Calculated properties

Formula & System & Theory & Remark & Infrared intensity (per cell, field normal to the surface) [km/mol] \\
\hline
a-SiO$_2$ terminated by OH at an areal density of 4.1 nm⁻² & band of the twist of CH2 bonded to C and Si (mixed with the rock of CH3 bonded to C; the higher in wavenumber of 2 such; one mode per cell) at the reacting site after the step O-H* + Si(nPr)Cl3 → O-Si(nPr)Cl2* + HCl, 1.5 nm² surface cell & GGA-PBEsol & not checked against measurements; one small patch, and a learned potential made the glass; the product may have lower forms & 0.6 \\
otherwise H-covered Si(001)-2×1 & band of the scissor of SiH2 bonded to two Si (one mode per cell) at the reacting site before the step Cl* + H* → HCl(g) (with one atom from each of two neighbouring top atoms that aren't dimerised (SiH-Cl and SiH-H); each site atom also has an outer H), 2.4 nm² cell & r2SCAN+rVV10 & not checked against measurements; this method's intensities are noisy on Si and Ge, and weak ones by twofold or more & 17 \\